Zinc replacing copper (Zn_Cu) (site 2 of 4) in Y3Cu8Ga in Cm, no. 8 (1 in 24) was studied in PET-OMat-S (machine-learned potential), where its substitution energy equals -0.22 eV.

Within r2SCAN, arsenic replacing titanium (As_Ti) in 1T-titanium diselenide (1 in 9) (remark: doubtful: it includes the strain energy of another functional's geometry) is found to have a substitution energy of 4.07 eV.

Chromium replacing manganese (Cr_Mn) in SrMnP in P4/nmm, no. 129 (1 in 8) was studied in r2SCAN, where its substitution energy equals 0.08 eV.

Within r2SCAN+D3(BJ), In substituting for Ge in BaMgAgGe2 in I-4m2 (1 in 18) is found to have a substitution energy of 0.36 eV.